DFT results

- Mo2 Na1 O6 in P4/n: r2SCAN+U (remark: the magnetic order is undecided) net magnetic moment μ 0.00 Bohr magnetons per atom
- Ca4 K4 Mn8 Sb5 Sn3 in P4mm: DFT-r2SCAN net magnetic moment μ 0.00 Bohr magnetons per atom
- As4 Nb2 O20 W1 Zr1 in P4, carriers: holes: HSE06 with spin-orbit coupling where it matters, averaged at 300 K, over all directions HSE06 mean hole effective mass m$_h$* 0.61 m0
- B1 Li1 O2 in Pna2$_1$: DFT-r2SCAN shear modulus of elasticity 123 GPa, E 298 GPa
- In4Al4SnSiTe8 in P-4, temperature: 600, bands: hse06, carriers: electrons, doping: 19: phonons at Γ and the response to a field (r2SCAN+rVV10) DC dielectric constant specified in the AMSET settings 12.0, effective polar phonon frequency in energy units 22 meV
- B1 F7 S1 in Pnma, element: S: BSE on r2SCAN BSE core-exciton binding energy of the first S K-edge peak 7.5 eV, linear dichroism at the S 1s absorption edge 2.02 Mb
- B1 Ge1 H4 N1 O4 in Pna2$_1$: DFT-r2SCAN E$_f$ -1.37 eV atom⁻¹
- B2 Hf2 N1 in R-3m: the bands' velocities (r2SCAN, with PBEsol's spin-orbit correction) Drude plasma frequency from r2SCAN, SOC-corrected where applicable 4.54 eV